Calculated properties

compound, symmetry, case, functional, result
MnRb2Te2, "Ibam, no. 72", under biaxial strain of -0.75% in the (001) plane, PBE, maximum local spin moment 4.683 μB; energy difference ΔE with respect to the unstrained lattice 0.494 meV/atom; mean biaxial stress (tension positive) -0.271 GPa
ErNaS2, "R-3m, no. 166", -, LDA, maximum local spin moment 2.672 μB